Calculated properties

crystal & case & theory & remark & electron affinity [eV] \\
\hline
Ge$_{2}$S$_{3}$Se & two-dimensional structure, cell parameters taken from Sn$_{2}$S$_{3}$Se & PBEsol & doubtful & 6.17 \\
SnBiSbTe$_{4}$ & two-dimensional structure & PBE & - & 4.40 \\
LiCuBr$_{2}$ & two-dimensional structure, uniaxially strained in-plane by +1%, normal to a shortest lattice vector & LDA & doubtful: the reference from which the result counts may be unsound & 3.21 \\
WMoS$_{4}$ & two-dimensional structure, uniaxially strained in-plane by +1.5%, normal to a shortest lattice vector, remaining dimensions unchanged & PBE & - & 4.25 \\
WTe$_{2}$ (tungsten(IV) telluride) & two-dimensional structure, biaxially strained in plane by -1.5% & LDA & - & 3.54 \\
WSTe & sheet & PBE & doubtful & 3.06 \\
GaTe (gallium monotelluride) & two-dimensional structure, biaxially strained in plane by +0.75% & HSE06@PBE & - & 3.67 \\
CdSnBr$_{6}$ & two-dimensional structure & PBE & - & 5.19 \\
Cr2IBr5 & sheet, +2% biaxial strain in its plane & PBE & doubtful & 4.66 \\
InGaS$_{2}$ & two-dimensional structure, -0.5% uniaxial strain along the shortest lattice vector & PBE0@PBE & - & 3.78 \\
ZrSSe & two-dimensional structure & HSE06@PBE & - & 4.64 \\
CrSiTe3 & sheet & MS2 & - & 4.49 \\
SnSe$_{2}$ (stannic selenide) & two-dimensional structure & PBE & - & 5.13 \\
GeBiSbS$_{4}$ & two-dimensional structure & HSE06 & - & 4.75 \\
ZnO (zinc monoxide) & two-dimensional structure & PBE & - & 3.57 \\
NbWReS6 & sheet & LDA & - & 4.71 \\
ZrSnS$_{4}$ & two-dimensional structure, uniaxially strained in-plane by +0.8%, normal to a shortest lattice vector & LDA & - & 6.57 \\
PbHgSe$_{2}$ & two-dimensional structure, biaxially strained in plane by +1.5% & PBEsol & doubtful & 5.70 \\
Hf$_{2}$ZrSe$_{6}$ & two-dimensional structure & PBE0@PBE & - & 4.33 \\
Sn$_{2}$PtSSe$_{5}$ & two-dimensional structure, biaxially strained in plane by +4.5% & r2SCAN & doubtful & 4.92 \\
SnCdSSe & two-dimensional structure & HSE06 & doubtful & 3.26 \\
GeSb2Te4 & sheet & rev-vdW-DF2 & doubtful & 4.41 \\
ScTeCl & two-dimensional structure, -2% uniaxial strain along the shortest lattice vector & r2SCAN & - & 4.93 \\
SnSSe & two-dimensional structure & vdW-DF-C09 & doubtful & 5.23 \\
WMoSe$_{4}$ & two-dimensional structure & HSE06 & doubtful: the k-points may have missed a band edge, or a crossing of bands & 5.06 \\
SnS (stannous sulfide) & two-dimensional structure, cell parameters taken from SnSe & r2SCAN & - & 3.19 \\
BaGeO$_{2}$ & two-dimensional structure, cell parameters taken from PbGeO$_{2}$ & PBE & - & 0.95 \\
Ga$_{2}$SeS & two-dimensional structure, biaxially strained in plane by +3% & PBEsol & doubtful & 4.19 \\
InSb$_{3}$Se$_{3}$Te$_{3}$ & two-dimensional structure, cell parameters taken from BiSb$_{3}$Se$_{3}$Te$_{3}$ & LDA & doubtful & 5.02 \\
BiSbS$_{3}$ & two-dimensional structure & PBE+D3 & - & 5.32 \\
GeSe & sheet, +1.5% biaxial strain in its plane & PBEsol & - & 3.54 \\
Hg$_{2}$CrO$_{4}$ & two-dimensional structure, cell parameters taken from Hg$_{2}$MoO$_{4}$ & AM05 & doubtful & 5.36 \\